Calculated properties

compound, space group, system, method, remark, result
CH₂CH₂I(ads) on O-precovered Ru(0001) with an O areal density of 9.8 × 10^14 cm⁻², -, 1.02 nm² cell, r²SCAN+rVV10//rev-vdW-DF2, the same calculation in rev-vdW-DF2 missed its lab check on clean surfaces, "ΔE_f (vs. CH₄(g), HI(g), H₂(g)) 0.86 eV"
the reaction MoO2Br2* + H* → MoO2Br* + HBr* on Mo(321) precovered with 10.8 H per nm², -, 1.11 nm² cell, harmonic transition-state theory on optB88-vdW//rev-vdW-DF2, "the same calculation in rev-vdW-DF2 missed its lab check on clean surfaces' barriers; it may split as it lands; a ligand has nearly left the adsorbed molecule; the layer rearranges into a higher form than its reference, and a lower one may exist; close to its periodic image, so may depend on the cell's size; the path's real top is probably higher; only an estimate, as no saddle converged; may be too fast, as any rise to the separated fragments isn't counted", "log10(k_f/s⁻¹) at 200 °C, per site at unit coverages -6.9; log10(k_f/s⁻¹) at 300 °C, per site at unit coverages -3.1; log10(k_f/s⁻¹) at 400 °C, per site at unit coverages -0.4"
wurtzite GaN, -, "defect pair of substitutional Fe on the Ga site and a Li interstitial defect (Fe(Ga)–Liᵢ), charge +1, spin 5/2, about Cs symmetry, nucleus: Ga with 4 N at 1.94 to 1.95 Å, 3.19 Å from the atom with the most spin, mean of 2 alike, the higher in isotropic coupling's size of 2 such", r²SCAN on HSE06 geometries, the isotropic part lacks core polarization; in a test radical the isotropic part was over 25% off the all-electron value, ⁶⁹Ga isotropic hyperfine coupling 7.18 MHz; anisotropic part (A∥ − a_iso)/2 of the ⁶⁹Ga hyperfine interaction 1.04 MHz
zircon (ZrSiO₄), -, "defect pair of substitutional P on the Si site and substitutional P on the Si site (P(Si)–P(Si)), charge +1, spin 1/2, about Cs symmetry, nucleus: P with 4 O at 1.52 to 1.55 Å, part of the defect, 3.7 Å from the atom with the most spin", PBEsol on HSE06 geometries, this charge is never the stable one, Voronoi atomic spin population ρ 0.012 electrons
adsorbate-free β-Ga₂O₃(010), -, "surface Ga atom (bonded to 5 O; 1.7 Å below the adsorbate-free surface's top heavy atom) beside reacted B2H6 (split into B2H5 (on O) and H (on Ga)), coverage 0.73 per nm²", r²SCAN+rVV10, "the surface is metastable, as it has a lower form; other products may be lower", d_min(Ga–O) 1.86 angstrom; longest Ga–O bond length 2.09 angstrom
transition state of the gas-phase ligand exchange MoF5 + Al(N(CH3)2)3 → Mo(N(CH3)2)F4 + Al(N(CH3)2)2F, -, "doublet path, step 2 of 2", ωB97X-D3(BJ), -, d(Mo–F) for the bond broken by the reaction 2.25 angstrom; Mayer bond index of the Mo-F bond that the reaction cleaves 0.33; d(Al–N) for the bond broken by the reaction 1.99 angstrom; Mayer bond index of the Al-N bond that the reaction cleaves 0.52; r_Mo–N (bond formed during the reaction) 2.06 angstrom; Mayer bond order of the Mo–N bond formed in the reaction 0.80
"β-Si₃N₄(0001) (NH₂: 6.0 nm⁻², NH: 6.0 nm⁻²)", -, "etch step (*N)2SiF2 + HF(g) + iPrOH(g) → (*N)SiF3 + *NH + CH3(CH(CH3)(OH))(g) (HF breaking the Si-N back bond, with iPrOH as the proton's relay; once the site has reacted with 1 HF; the site also has a dative bond to *NH2), 1.50 nm² cell", HSE06-D3(BJ)//r²SCAN+rVV10, the product has a lower form, "calculated E_LUMO − E_HOMO of the reacted thin slab (surface states counted, any gas product removed) 4.40 eV; highest occupied orbital energy ε_HOMO of the slab relative to E_vac (post-step, any volatile product removed) -5.15 eV; slab LUMO energy vs. vacuum after reaction, with any gas-phase product removed -0.75 eV"
two-HF pathway for Si–N cleavage of the silicon nitride model cluster Si(NH₂)(OH)₂-NH₂ in water, -, "3 further explicit waters, etchant at 1 mol/L, its parts already together, associative path", ωB97M-V/SMD//B3LYP-D4, this method missed its lab check, "G_rel of the 3rd intermediate (adduct, T = 25 °C, zero at isolated reactants) -117.4 kJ/mol; relative Gibbs energy of TS4 (Si-N bond breaking, 25 °C, separated reactants set to zero) -77.5 kJ/mol; Gibbs free energy of the product complex relative to the separated reactants at 25 °C -123.6 kJ/mol"
an N vacancy near the interface of Al2SiO5 on GaN(0001), -, "4.1 Å into the GaN from interface 1, the Ga face, (0001), of GaN against Al2SiO5, at a site bonded to 4 Ga", HSE, one site in one model, integrated spin density in charge state +3 0.00 Bohr magnetons; closest Ga–Ga distance across the vacancy at charge +3 3.83 angstrom
amorphous In-Ga-Zn oxide (In:Ga:Zn = 3:1:2), -, "Zn atom (bonded to 5 O; 3.65 Å from the defect) at an O vacancy (charge +2; the missing O was bonded to 4 In; nearest metals In at 2.3 Å, In at 2.4 Å, In at 2.5 Å, In at 2.6 Å and Ga at 3.5 Å)", r²SCAN, such values missed their lab check; a learned potential made the glass, ⁶⁷Zn quadrupole coupling constant (C_Q) 18.5 MHz; electric-field-gradient (EFG) asymmetry η 0.61
(111) face of bare rhodium, -, "ordered monolayer of the phosphonic acid C2H7O3P (R-PO(OH)2 → RPO3H* + ½ H2, R = ethyl), 4.6 molecules per nm², 2 per cell", rev-vdW-DF2, not checked against measurements, "per-molecule reaction energy ΔE_r (from the uncoated surface and gaseous reactant, ΔE_r < 0 favorable) -1.55 eV; monolayer formation energy per unit area from the uncoated surface and the gas (negative if favourable) -7.1 eV/nm²; work function Φ of the uncoated substrate 5.46 eV"
GeS₂ in non-crystalline form, -, "reaction Ge-S + HCl → Ge-Cl + H-S of one molecule with one Ge-S bond, at one 2.27 Å bond picked as typical, with the attacked Ge bonded to 4 S, and the leaving S to 2 Ge at an angle of 82° to the bond, with the molecule beside it, before it reacts", r²SCAN+rVV10, a learned potential made the glass, Ge(attacked)–S(leaving) distance 2.26 angstrom; Ge(attacked)–Cl(molecule) distance 4.03 angstrom; distance between the Cl of the molecule and the transferred H 1.32 angstrom; r(leaving S···transferred H) 3.51 angstrom
unterminated 4H-SiC(112̄0) surface, -, "C atom (in C5H7O2; bonded to O and 3 C; one of 2 alike) of reacted acetylacetone (enol) (split into C5H7O2 (on C and Si) and H (on C)), coverage 0.93 per nm²", HSE06 ΔSCF on r²SCAN+rVV10 geometries, not checked against measurements; other products may be lower, "ΔE_B(C 1s) relative to C bonded to O and 2 C in the free Hacac molecule, C–O 1.25 Å, C–C 1.43–1.50 Å -1.88 eV"
B-for-Si substitution at the Ti(0001)/Si-terminated CoSi₂(111) CSL interface, -, "one solute atom per 0.86 nm², matched at 7:12 surface cells, rotated by 10.9°, Ti strained by -2.2% and -2.2%", RPBE, "the same calculation in r2SCAN missed its lab check; an idealized interface, with no sites tried inside the Ti; the partner has distorted; the fracture surfaces are metastable; may depend strongly on the coverage; the interface was relaxed in a higher electronic state; the conductor would break within itself first", "Rice-Wang ΔW_sep per solute, solute retained on the cleaved Ti surface (< 0 embrittling) 0.95 eV"
amorphous InGaO_x (In/Ga = 1/2), -, "O atom (bonded to 3 In; 3.40 Å from the defect) at an O vacancy (charge 0; the missing O was bonded to 1 In and 2 Ga; nearest metals Ga at 1.5 Å, In at 1.5 Å, Ga at 2.5 Å, Ga at 3.3 Å and In at 3.4 Å)", r²SCAN, such values missed their lab check; a learned potential made the glass, ¹⁷O quadrupolar coupling constant C_Q 4.76 MHz; electric-field-gradient (EFG) asymmetry η 0.62
intact Si–O bond close to the interface of SiO₂ on Si₀.₅Ge₀.₅(001) strained to the Si lattice, -, "0.8 Å into the amorphous SiO2 from interface 1, total charge 0, reaction: Si-O + HF → Si-F + H-O", r²SCAN + transition-state theory with a kT/h prefactor, one path at one site in one model; an end point may not be fully relaxed; not checked against measurements, "common logarithm of the forward rate coefficient in s⁻¹, with zero-point correction, at 125 °C -7.8; common logarithm of the forward rate coefficient in s⁻¹, with zero-point correction, at 400 °C 0.9; log10 k_−1 (k_−1 in s⁻¹, reverse step, ZPE-corrected) at 125 °C 9.0; log10 k_−1 (k_−1 in s⁻¹, reverse step, ZPE-corrected) at 400 °C 10.8"
gaseous B(OH)2, -, name: dihydroxoboron, G0W0@ωB97X-D3(BJ)//ωB97X-D3(BJ), not checked against measurements, "ionisation energy of occupied level 1, counted from the highest, degenerate levels grouped 8.6 eV; ionisation energy of occupied level 2, counted from the highest, degenerate levels grouped 12.8 eV; ionisation energy of occupied level 3, counted from the highest, degenerate levels grouped 14.5 eV; ionisation energy of occupied level 4, counted from the highest, degenerate levels grouped 14.6 eV; ionisation energy of occupied level 5, counted from the highest, degenerate levels grouped 15.0 eV; ionisation energy of occupied level 6, counted from the highest, degenerate levels grouped 15.8 eV"
H-Si(110) surface with each top Si atom singly terminated, -, "etch step (*Si)Si(OH)3 + H2O(g) + H2O(g) → *SiH + H2O(g) + Si(OH)4(g) (H2O breaking the last Si-Si back bond, with a second H2O as the proton's relay; once the site has reacted with 2 H2O), 1.25 nm² cell", r²SCAN+rVV10, -, ZPE correction to the coadsorption energy of both molecules before reaction 0.20 eV
first transition state in the aqueous cleavage of the Si-Si bond of Si(OH)3-SiH2PH2 (a cluster model of phosphorus-doped silicon) by F⁻, -, "3 further explicit waters, etchant at 1 mol/L, associative path; at this point: Si-F forms", B3LYP-D4/C-PCM, -, distance between the central Si and the leaving Si 2.342 angstrom; imaginary frequency magnitude 116 cm-1; incipient Si–F bond length 2.196 angstrom; angle between the forming bond and the leaving-group bond 80 °
hydroxyl-covered anatase TiO₂(001) with a terminal OH density of 4.7 × 10¹⁴ cm⁻², -, "O atom (in C2H4O; bonded to C, and to Ti of the surface) of reacted MeCHO (turned into C2H5O2 (with OH from the slab, on Ti)), coverage 0.78 per nm²", HSE06 ΔSCF on r²SCAN+rVV10 geometries, the real surface's full reconstruction is left out; other products may be lower, "O 1s BE (vs. E_vac of the adsorbate-free surface, one-point calibration to experiment) 536.53 eV; ΔBE(O 1s) vs. the substrate peak 0.78 eV"
monoclinic P21/c HfO₂ co-doped with Sr (3.12%) and Nb (6.25%) on the cation sublattice, -, "stress-free, one quasi-random Hf29Nb2SrO64 cell", GGA-PBEsol, not checked against measurements, "min(a_pc, b_pc, c_pc) 5.104 angstrom; intermediate edge length of the pseudocubic cell 5.186 angstrom; longest edge of the pseudocubic cell 5.273 angstrom"
reaction of [Pt(C₃H₄N₂)(H₂O)₃]²⁺ with C₃H₄N₂ in water to give [Pt(C₃H₄N₂)₂(H₂O)₂]²⁺ and H₂O, -, "ligand, in any protonation state: imidazole", ωB97M-V/C-PCM//B3LYP-D4 with no outer waters, the same calculation in ωB97M-V/SMD missed its lab check, log₁₀ K_bind (25 °C) 17.9
NiSi, No. 62, "C_Ni–O_Ni defect pair, with both C and O off-center,, MnP type structure, 96-site supercell", r²SCAN, "not checked against measurements; may include binding to the vacancies beside the guests; the two sharing one site, which wasn't tried, may be lower; the interaction reaches far, so further shells and periodic images may matter; only an order of magnitude, with no vibrational entropy", log10 of the equilibrium association constant K = [XY]/([X][Y]) in dilute solution at 100 °C (pair and free-solute concentrations per host atom) 20.7; log10 of the equilibrium association constant K = [XY]/([X][Y]) in dilute solution at 400 °C (pair and free-solute concentrations per host atom) 11.6
gas-phase formation of SiF(OH)₃ and HF from SiF₂(OH)₂ and H₂O by protonolysis, -, -, transition-state theory with Eckart tunneling on CCSD(T)//ωB97X-D3(BJ), the same calculation in ωB97M-V missed its lab check on rates, log10 of the high-pressure-limit rate constant (cm³ molecule⁻¹ s⁻¹) at 100 °C -29.0; log10 of the high-pressure-limit rate constant (cm³ molecule⁻¹ s⁻¹) at 200 °C -26.0; log10 of the high-pressure-limit rate constant (cm³ molecule⁻¹ s⁻¹) at 300 °C -24.0; log10 of the high-pressure-limit rate constant (cm³ molecule⁻¹ s⁻¹) at 400 °C -22.6